Computed values

1. orthorhombic Al3BP3As [Pmm2, orthorhombic]: PET-OMat-S (machine-learned potential) G_VRH 54.00 GPa, E_VRH 134.7 GPa, VRH Poisson's ratio 0.247, H_V (empirical estimate) 8.154 GPa, speed of sound (longitudinal, polycrystalline) 7.504 km s⁻¹, speed of sound (shear waves, polycrystal) 4.349 km s⁻¹
2. V3In [Pm-3n]: hybrid DFT (HSE06) (remark: doubtful: the cell is unstable against strain in DFT) elastic stiffness coefficient c11 -506.8 GPa, elastic stiffness coefficient c12 507.7 GPa, elastic stiffness coefficient c44 -65.34 GPa
3. tetragonal Hf2Mo2CN3 [P4/mmm, tetragonal]: r2SCAN-L mean atomic volume 11.0 Å^3/atom
4. tetragonal TaIrRhZn [I-4m2, tetragonal]: DFT (LDA) formation energy -0.58 eV/atom
5. tetragonal Ca3Ga2O6 [I4/mmm, tetragonal]: DFT (r2SCAN) harmonic mean of the directional hole effective masses 1.075 m₀
6. Ti5Al2 [C2/m]: PET-OMAD-S (machine-learned potential) lowest optical-branch frequency at the BZ center (negative for an imaginary mode) 157.4 1/cm
7. trigonal ZnI2 [P-3m1, trigonal]: PET-MAD-S 1.6+D3(BJ) (machine-learned potential) (remark: without LO-TO splitting) highest Γ-point phonon frequency 169 1/cm
8. rhombohedral CrZrCN [R3m, rhombohedral]: r2SCAN+SOC (remark: not the ground state) calculated band gap E_g 0.00 eV